Q: What does rev-vdW-DF2 give for CaSb2S4 [R-3m, no. 166]?
A: The theoretical energy band gap is 0.81 eV.

Q: What does r2SCAN+D3(BJ) give for Zn2BrCl3 [Fmm2]?
A: The theoretical energy band gap is 4.13 eV.